Calculated properties

| compound | space group | method | result | experiment |
|---|---|---|---|---|
| RbBi2F7 | Pmmn | DFT-r2SCAN | D_calc 5.86 g/cc; formation energy with respect to competing phases 27 meV/atom; cohesive energy (E_coh) 3.84 eV per atom | - |
| SnCSb | P-3m1 | r2SCAN+rVV10 | D_calc 5.93 g/cc; formation energy with respect to competing phases 65 meV/atom; cohesive energy (E_coh) 4.60 eV per atom; density of states at the Fermi level 0.28 per eV per atom | - |
| MnP-type WP | - | DFT-r2SCAN | D_calc 12.27 g/cc; formation energy with respect to competing phases 34 meV/atom; cohesive energy (E_coh) 6.07 eV per atom; density of states at the Fermi level 0.37 per eV per atom | density 12.365 g/cm³ (X-ray) |
| CsInMo2O8 | P-3 | DFT-r2SCAN | D_calc 4.00 g/cc; formation energy with respect to competing phases -32 meV/atom; cohesive energy (E_coh) 5.24 eV per atom | - |
| half-Heusler HfIrSb | F-43m | r2SCAN+rVV10 | D_calc 13.21 g/cc; formation energy with respect to competing phases -273 meV/atom; cohesive energy (E_coh) 6.72 eV per atom | - |
| YCrS3 | Pnma | DFT-r2SCAN | D_calc 4.33 g/cc; formation energy with respect to competing phases 33 meV/atom; cohesive energy (E_coh) 4.98 eV per atom | - |
| ZrPtP | P-6m2 | DFT-r2SCAN | D_calc 10.33 g/cc; formation energy with respect to competing phases 61 meV/atom; cohesive energy (E_coh) 6.14 eV per atom; density of states at the Fermi level 0.57 per eV per atom | - |
| K2NiP2 | Cmcm | DFT-r2SCAN | D_calc 2.71 g/cc; cohesive energy (E_coh) 3.21 eV per atom | - |